Calculated properties

Formula; Space group; System; Theory; Remark; Result
α-cristobalite SiO2(101) with 4.9 single silanols per nm²; -; band of the O-H stretch of OH bonded to Hf and Si (one mode per cell) at the reacting site before the step Hf-O-H* + GaMe3 → Hf-O-GaMe2* + CH4 (earlier: HfCl4 binds at O-H and loses Cl as HCl, then H2O replaces the grafted group's Cl with OH, releasing HCl (three times)), 1.6 nm² cell; DFT-PBEsol; not checked against measurements; infrared intensity per cell for polarization perpendicular to the surface 23 km/mol
gaseous Y(vinyl)3; -; name: trivinylyttrium; PBE0-D3(BJ)//ωB97X-D3(BJ); not checked against measurements; "ionisation energy (vertical) 8.40 eV; adiabatic IE with rearrangement upon ionization 4.82 eV; EA (adiabatic) 0.40 eV; anion VDE 0.81 eV"
Al(CH3)3* → Al(CH3)2* + CH3* on Cl-precovered, Al-terminated RuAl(100) (5.6 Cl/nm²); -; 1.07 nm² of surface per periodic cell; optB88-vdW//rev-vdW-DF2; "the same calculation in rev-vdW-DF2 missed its lab check on clean surfaces' barriers; the search may have missed a lower arrangement of the layer"; "ETS − EIS, with the adsorbed reactant as initial state 0.52 eV; Ea,rev (from separately adsorbed products) 0.73 eV; transition-state energy relative to the gas-phase reactant -1.23 eV; change in apparent activation energy relative to the clean surface, both measured from the gas phase -0.66 eV"
amorphous Ga-Zn oxide (Ga:Zn = 1:2); -; "Zn atom (bonded to 4 O; 3.31 Å from the defect) at an O vacancy (charge 0; the missing O was bonded to 1 Ga and 3 Zn; nearest metals Ga at 1.4 Å, Zn at 1.6 Å, Zn at 2.2 Å, Zn at 2.3 Å and Zn at 3.2 Å)"; DFT (r2SCAN); "such values missed their lab check; a learned potential made the glass; the sign means little, as η is near 1"; "QCC C_Q for Zn-67 -31.6 MHz; asymmetry ηQ of the quadrupole coupling tensor 0.98"
Hf/N-terminated HfN(100) with adsorbed HfH(NH2); -; -; rev-vdW-DF2; -; N–H bond distance in the adsorbate 1.03 Å
rutile SnO2, clean (110) surface; -; ordered monolayer of the carboxylic acid C5H10O2 (R-COOH → RCOO* + H*, R = butyl, H* on a surface anion), coverage 3.11 molecules nm⁻², 2 per surface cell; optB88-vdW on rev-vdW-DF2 geometries; "this kind of calculation missed its lab check; sensitive to the slab's thickness; such changes were mostly too negative"; Φ_coated − Φ_uncoated (step in E_vac at zero band bending) -1.77 eV
amorphous Ga-Zn oxide (Ga:Zn = 2:1); -; "O atom (bonded to 2 Ga and 2 Zn; 3.51 Å from the defect) at an O vacancy with one H 3.0 Å away (charge -1; as H on metal; the missing O was bonded to 2 Ga and 2 Zn; the metals nearest to the vacant site are Ga at 1.1 Å, Ga at 1.7 Å, Zn at 2.5 Å, Ga at 3.2 Å and Zn at 3.4 Å)"; HSE06 on r2SCAN geometries; "such values missed their lab check; a learned potential made the glass; metals trap two of the electrons; includes a lasting rearrangement of the glass; the sign means little, as η is near 1"; C_Q (e²qQ/h) of ¹⁷O -2.51 MHz
organosilica glass (SiCOH) with Si:CH3 = 3:1 (model composition Si30C10O55H30); -; reaction Si-CH3 + CH3OH → Si-OCH3 + CH4 of one molecule with one Si-CH3 bond, at one 1.83 Å bond picked as typical, with the attacked Si bonded to O at 1.61, O at 1.63, O at 1.65 and C at 1.83 Å, and the leaving C to 3 H and 1 Si at angles of 110°, 111° and 112° to the bond, at the transition state; r2SCAN+rVV10; the glass is a bond-switching model; "imaginary frequency ωi of the unstable mode in an otherwise rigid glass 991 1/cm; Si–C distance for the scissile bond (attacked to departing atom) 2.13 Å; distance from the molecule-derived O to the attacked Si site 1.86 Å; r(O_mol···H_transferred) 1.29 Å; distance between the leaving C and the transferred H 1.31 Å"
Y2Si2O7 in the amorphous state; -; reaction Si-O + NH3 → Si-NH2 + H-O of one molecule with one Si-O bond, at one 1.61 Å bond between the attacked Si (bonded to 4 O) and the leaving O (bonded to 1 Si and 2 Y, at 120° and 130° to the bond), selected for its low transition state; r2SCAN+rVV10; "barely checked against measurements; a learned potential made the glass; other bonds change too; probably about 0.2 eV too low, to judge by coupled cluster on molecules; the search is unsure in glasses with a metal; includes the molecule's move from another atom, where it may react more easily; the attacked bond doesn't fully break; a higher saddle may lie on the way"; activation energy Ea from the lowest-energy pre-reaction state at the bond 1.46 eV
w-aluminum nitride; -; Mg–S complex (Mg_Al–S_N), charge 0, atom: S with 3 Al at 2.19 Å and 1 Mg at 2.34 Å, part of the defect; PBEsol ΔSCF on r2SCAN geometries; such values missed their lab check, which had only other elements; S 2p core-level shift with respect to S_N in the +1 charge state -0.76 eV
a-InGaZnO (In:Ga:Zn = 2:3:1); -; "In atom (neighbours O at 2.05, 2.06, 2.14, 2.24, 2.48 and 2.55 Å; nearest metal Ga at 3.05 Å; 2.73 Å from the defect) at interstitial H (charge +1; as a hydroxyl; nearest metals Zn at 2.3 Å, Ga at 2.6 Å, In at 2.6 Å, In at 2.7 Å and Ga at 2.9 Å)"; DFT (r2SCAN); "such values missed their lab check, which had only other elements; a learned potential made the glass"; "quadrupole coupling constant C_Q of ¹¹⁵In 179 MHz; asymmetry ηQ of the quadrupole coupling tensor 0.66"
Pt(111) with one fcc-bound O atom per four top-layer Pt atoms (2×2 periodicity); -; "C atom (in C5H5; bonded to H and 2 C; one of 2 alike) of the adsorbed product of the step RuCp2 → Ru(C5H5)* + C5H5*, adsorbed at an areal density of 0.94/nm²"; PBEsol ΔSCF on r2SCAN+rVV10 geometries; "not checked against measurements; the program warned about the relaxation's electronic state; the product may have lower forms"; C 1s core-level shift relative to C bonded to H, 2 C and Ru in gas-phase RuCp2 (adsorbate-free surface's work function added) -0.81 eV
a-InGaZnO (In:Ga:Zn = 3:2:1); -; "O atom (bonded to 4 In; 3.15 Å from the defect) at an O vacancy holding one H (charge +1; as H on metal; the missing O was bonded to 3 In; nearest metals In at 2.0 Å, In at 2.5 Å, In at 3.2 Å, In at 3.3 Å and Ga at 3.5 Å)"; DFT (r2SCAN); "such values missed their lab check; a learned potential made the glass; the sign means little, as η is near 1"; "C_Q (e²qQ/h) of ¹⁷O -1.74 MHz; asymmetry ηQ of the quadrupole coupling tensor 0.99"
4H-SiC; P63mc; Ba on C's site, 4H polytype, hexagonal (h) C site, charge +2, 2 unpaired electrons, no free-carrier scattering, averaged over directions; HSE06 (partly with r2SCAN force constants) + T-matrix and Boltzmann transport; "the same calculation in r2SCAN missed its lab check on dopants that give free carriers; the defect's scattering is probably a little low; leaves out scattering by the defect's spin or reorientation; rough, as it's largely extrapolated to long waves; from a small supercell, whose images affect the defect strongly"; lattice thermal conductivity κL (300 K, 1e21 defects/cm³) 36.6 W m⁻¹ K⁻¹
beta-silicon nitride; -; C at the Si position, total magnetic moment 1 μB for q = -3 and 0 μB for q = -4; DD-r2SCAN; "one charge is never the lowest (negative U); it has rearranged away from the named sites; the same atoms are lower as another defect; an unsure charge correction"; "ΔQ (-3/-4) 4.96 amu^½ Å; maximum atomic displacement between charge states -3 and -4 0.58 Å"
dissociation of adsorbed SiHCl3 into adsorbed SiCl3 and adsorbed H on the Si-terminated (011) surface of MnP-type RhSi (b < a < c setting) precovered with 20.2 Rh per nm²; -; 1.58 nm² of surface per periodic cell; RPBE//rev-vdW-DF2; "an adsorbed state may be short-lived; it may split as it lands; the path may rise further; only an estimate, as no saddle converged; further bonds break past the saddle; the reactant is unbound in this method, so this means little"; ETS − EIS, with the adsorbed reactant as initial state 0.27 eV
gaseous Sn(OEt)4; -; name: tetraethoxotin; ωB97M-V//ωB97X-D3(BJ); -; change in cation energy upon geometry optimization from the neutral structure (cation rearranges) -1.41 eV
MgSiO3 in the amorphous state; -; one Kr atom, at rest in the lowest-energy site of one cell, centered 2.61 Å from the nearest atom of the pristine glass, shortest contact Kr–Mg 2.64 Å; r2SCAN+rVV10; "a learned potential made the glass; bonds of the glass change"; "Kr Bader charge 0.00 e; max. glass-atom displacement 0.69 Å; strain energy stored in the glass 0.24 eV"
single Os atom adsorbed on Ru(10-10); -; -; DFT-PBEsol; "the same calculation in r2SCAN+rVV10 missed its lab check on barriers; functionals disagree on its spin"; "ΔE_hop, easy direction 0.608 eV; activation energy for adatom hopping in the second easiest direction 1.363 eV; Ea for exchange with a surface atom 1.730 eV"
alpha-alumina; -; Mg–Mg complex (Mg_Al–Mg_Al), charge +1, spin 3/2, about C1 symmetry, nucleus: Al with 6 O at 1.83 to 2.01 Å, 1.83 Å from the atom with the most spin, mean of 2 alike; hybrid DFT (HSE06); "the ground state is unsure; the isotropic part lacks core polarization"; "smallest-magnitude principal value of the ²⁷Al hyperfine tensor -7.51 MHz; intermediate-magnitude principal value of the ²⁷Al hyperfine tensor -8.53 MHz; largest-magnitude principal value of the ²⁷Al hyperfine tensor -8.75 MHz"
cubic indium oxide; -; Zr–vacancy complex (Zr_In–V_In), charge -1, spin 1/2, on the In site with 6 O at a mean 2.18 Å and the In site with 6 O at a mean 2.19 Å, about C1 symmetry, nucleus: In with 6 O at 2.06 to 2.30 Å, 2.3 Å from the atom with the most spin; hybrid DFT (HSE06); "this charge is never the stable one; the isotropic part lacks core polarization"; "smallest-magnitude principal value of the ¹¹⁵In hyperfine tensor -139 MHz; intermediate-magnitude principal value of the ¹¹⁵In hyperfine tensor -141 MHz; A(¹¹⁵In) principal value (largest in magnitude) -146 MHz"
anatase titanium dioxide; I4_1/amd; Pt_i migration, path: the lowest for long-range travel, charge +2; hybrid DFT (HSE06); not checked against measurements; "ΔP_min, lowest principal value of the transition-state elastic dipole tensor less the orientational average of the ground-state one (P > 0 for expansion) -2.5 eV; intermediate principal value of the saddle-point elastic dipole tensor relative to the orientation-averaged ground state (positive = expansive) 4.6 eV; maximum eigenvalue of the elastic dipole difference P_saddle − ⟨Pgs⟩, with ⟨ ⟩ the average over orientations (positive = expansive) 11.5 eV"
TiAlN2 (titanium aluminum nitride); I4_1/amd; V_Al–Br complex, neighbours of Br: 6 N, 3 Ti, 1 Al, one host Ti hopped from its site into a site of Al, vacancy creation counted, HBr as Br source with H2 as by-product, removed Al to the pure element; RPBE on rescaled r2SCAN geometries; not checked against measurements; "solution energy E_sol excluding zero-point energy 8.85 eV; solution energy E_sol with r²SCAN ZPE 8.87 eV"
monoclinic gallium oxide; -; Li–S complex (Li_Ga–S_O), charge +1, spin 1/2, on the Ga site with 4 O at a mean 1.84 Å and the O site with 3 Ga at a mean 1.91 Å, about C1 symmetry, nucleus: O with 1 Li at 1.79 Å and 2 Ga at 1.79 to 1.84 Å, 2.78 Å from the atom with the most spin; r2SCAN on HSE06 geometries; this charge is never the stable one; "nuclear quadrupole coupling constant of ¹⁷O -5.52 MHz; local spin population from Voronoi analysis 0.044 electrons"
GaP (F-43m) with Cd on 1.56% of the Ga sites (3.9×10²⁰ cm⁻³); -; periodic array of neutral dopants, at the undoped r2SCAN lattice, no spin-orbit coupling; LAK on r2SCAN geometries; the same calculation in HSE06 missed its lab check; "hole conductivity effective mass 0.529 m_0; ħω_p 1.00 eV"
hydrogen-terminated silicon (111) with one Si-H bond per top-layer atom; -; etch step (*Si)SiI3 + HI(g) → *SiH + SiI4(g) (HI breaking the last Si-Si back bond), computational cell spanning 1.15 nm² in the surface plane; HSE06-D3(BJ)//r2SCAN+rVV10; its k-points omit Γ, so the gap may be too wide; "calculated E_gap (thin slab, incl. surface states, before reaction) 1.85 eV; vacuum-aligned HOMO level of the starting slab -5.55 eV; E_LUMO − E_vac of the slab before reaction -3.69 eV; calculated thin-slab band gap including surface states after the reaction step and removal of any gaseous product 1.85 eV; highest occupied eigenvalue of the reacted slab, referenced to the vacuum level, with no gas-phase products present -5.30 eV; lowest unoccupied energy level of the slab relative to vacuum after the reaction step and removal of any gaseous product -3.45 eV"
TaN(001)/a-Al2O3/TaN(001) stack with 4.8 extra O atoms per nm²; -; "O atom (bonded to 3 Al at 1.75 to 1.84 Å; 2.8 Å from the defect's centre; 3.6 Å into the amorphous Al2O3 from the electrode's outer plane) at interstitial O (2.0 Å into the amorphous Al2O3 from the electrode's outer plane) in a stack"; r2SCAN ΔSCF; "atoms' shifts narrowly missed their lab check; one small model of the interface; the stack has a lower, rebuilt form; includes a wider rearrangement of the stack; atoms move off their sites; the oxide's binding energies are probably too high"; O 1s core-electron binding energy (CEBE) from the Fermi level, with one-line calibration to experiment 531.12 eV
amorphous gallium zinc oxide with an atomic Ga:Zn ratio of 1:1; -; "O atom (bonded to 1 Ga and 2 Zn; 3.86 Å from the defect) at interstitial H (charge +1; as a hydroxyl; nearest metals Zn at 2.4 Å, Zn at 2.5 Å, Zn at 2.5 Å, Ga at 3.0 Å and Zn at 3.0 Å)"; HSE06 on r2SCAN geometries; "such values missed their lab check; a learned potential made the glass"; C_Q (e²qQ/h) of ¹⁷O 5.31 MHz
amorphous SiBCN containing 8 atomic percent hydrogen (modeled as Si28B24N54C8H10); -; reaction B-N + HBr → B-Br + H-N of one molecule with one B-N bond, for a typical B–N bond of 1.44 Å, with 2 N and 1 C neighbors on the attacked B and 2 B and 1 Si on the leaving N, whose other bonds make angles of 98° and 129° with this bond; transition-state theory on r2SCAN+rVV10; "not checked against measurements; the glass is a bond-switching model; this glass's gap and easiest reactions may be those of defects; may be several orders of magnitude too high; the attacked bond doesn't fully break; no tunnelling or back reaction"; "base-10 logarithm of the unimolecular rate constant in s⁻¹ for reaction of the pre-reactive complex at 25 °C 10.1; log10 of the rate in s⁻¹, normalized per bond, at the equilibrium gas loading for 1 bar and 25 °C -36.5"
amorphous Ga-Zn oxide (Ga:Zn = 1:5); -; "O atom (bonded to 4 Zn; 3.88 Å from the defect) at interstitial H (charge +1; as a hydroxyl; nearest metals Zn at 2.5 Å, Ga at 2.5 Å, Zn at 2.5 Å, Zn at 2.6 Å and Zn at 2.7 Å)"; DFT (r2SCAN); "not checked against measurements; a learned potential made the glass; without the cell's charged background, about 0.2 eV higher per unit of positive charge; with the core hole its sign may differ"; "initial-state O 1s binding energy relative to the average for oxygen in the defect-free film 0.00 eV; change in the atom's initial-state O 1s binding energy on introducing the defect 0.11 eV"
F on N's site with added H near the interface of SiO2 on the polar faces of GaN; -; distance from interface 1 3.2 Å, within GaN, (0001) Ga-face in contact with SiO2; HISS; "one site in one model; not checked against measurements"; ΔE_rxn for passivation at EF = (EC + EV)/2 of GaN (molecular H2 reservoir, negative = exothermic) 0.61 eV
hexagonal lanthanum oxide; P-3m1; Y–vacancy complex (Y_La–V_O), charge +1, spin 1/2, on the O site with 6 La at a mean 2.73 Å, about Cs symmetry, nucleus: La with 6 O at 2.30 to 2.72 Å, with the most spin, mean of 2 alike; hybrid DFT (HSE06); -; "local spin population from Voronoi analysis 0.126 electrons; site-projected net spin of s character (PAW sphere) 0.003 electrons; integrated p spin density inside the atomic PAW sphere 0.009 electrons; d contribution to the site's PAW-sphere spin magnetisation 0.015 electrons; f-orbital spin population in the atom's PAW sphere 0.005 electrons"